nitrogen at the [1-10] tilt Σ3 (112) symmetric coincidence-site-lattice grain boundary in BCC Mo, area per solute atom of 0.73 nm² by DFT-r2SCAN (remark: not checked against measurements) → free-surface segregation energy from an interstitial site in bulk Mo (negative if bound) (solute at its most stable site on either fracture surface) -2.08 eV